First-principles data

r²SCAN gives MgNb2O4 (space group Imm2, #44) (temperature: 300) a lattice thermal conductivity along the most conductive direction at 300 K (BTE, r2SCAN) of 39.64 W/(m K), a lattice thermal conductivity along the least conductive direction at 300 K (r2SCAN) of 7.42 W/(m K), a maximum-to-minimum directional phonon thermal conductivity ratio at 300 K from the r²SCAN functional of 5.3, an isotopically pure average lattice thermal conductivity at 300 K (r2SCAN, BTE) of 26.39 W/(m K), a mean relative phonon linewidth at 300 K (r2SCAN) of 0.7 % and an off-diagonal fraction κOD/κL at 300 K (BTE, r2SCAN) of 1 %.